crystal	case	theory	remark	Dy segregation energy relative to the film centre, negative when favourable [eV per Dy]
slab model of the monoclinic HfO2 (001) surface (P21/c, free-standing, 6 cation layers)	p(2×1), clean surfaces, 2 Dy on Hf sites plus 1 O vacancy per 53 Å², dopants one cation layer below the surface	PBEsol on r2SCAN+rVV10 geometries	the same calculation in r2SCAN+rVV10 missed its lab check; includes a lasting rearrangement of the host	-0.371
a free-standing (101) film of 6 cation layers cut from tetragonal (P42/nmc) ZrO2	indexed on a 3.6 × 3.6 × 5.2 Å cell, bare, doped with 2 Dy for Zr and 1 O vacancy per 45 Å² cell, dopants in the outermost cation layer	LDA on r2SCAN+rVV10 geometries	the same calculation in r2SCAN+rVV10 missed its lab check; the doped film is only metastable with the dopants in the middle	-0.422